According to revTPSS, orthorhombic SnZnCdO4 (Imma, no. 74) has a theoretical largest eigenvalue gap in the neighborhood of the Fermi level of 0.546 eV and a theoretical HOMO-LUMO gap of 0.546 eV.
According to DFT (LDA), a nanosheet of monoclinic Ge2SeTe (P21/m, no. 11) (1 layer thick) has a theoretical bandgap of 0.41 eV.
At the LAK level, the (0 0 1) cubic RbF surface (Fm-3m, no. 225) (13.7 Å thick film) shows a CBM depth below vacuum of 0.35 eV.
According to LAK, FeB-type ZrSi has a density of states within about 0.4 eV of the Fermi energy of 0.279 states/eV per atom.
According to rVV10, the (001) surface of AlCu (C2/m) (13.0 Å film) (remark: doubtful: it includes the strain energy of another functional's geometry) has a surface energy γ of 1.16 J m⁻².
According to MS2, antifluorite Na2Se has a theoretical Eg^dir of 2.647 eV.
At the PBE+D3(BJ) level, a nanosheet of Janus PtSSe (1 layer thick) shows a cleavage energy of 0.64 J m⁻².
According to DFT-r2SCAN, orthorhombic WNbSi4 (Cmmm, no. 65) has a density of states within about 0.2 eV of the Fermi energy of 0.240 states/eV per atom.